Calculated properties

At the RPA@r2SCAN level, Li4TiSnN4 (C2/m) (remark: doubtful: the cell and its end members may not have kept one structure) shows a formation energy referenced to the P-3m1 phases of Li2TiN2 and Li2SnN2 of 55.71 meV atom⁻¹.